First-principles data

When the reaction Ga(CH3)2* → GaCH3* + CH3* (decomposition of an adsorbed fragment; the group's CH3 moves to a surface Ga atom that is bonded to its site, and its Ga atom bonds to a surface As atom that is two bonds from its site) at two bonded surface atoms (Ga-CH3 and As-Ga(CH3)2) on otherwise clean GaAs(110) surface (1.35 nm² surface cell) is calculated with r2SCAN+rVV10, the Bader charge on the reacting As atom in the transition state is -0.83 e and the Bader charge on the reacting C atom in the transition state is -0.54 e.